copper mercury tin telluride Cu2HgSnTe4 (I-42m), Bi substitutional on Sn, 1-in-4 replacement by PBEsol+D3 → calculated gap between the highest occupied and lowest unoccupied levels 0.000 eV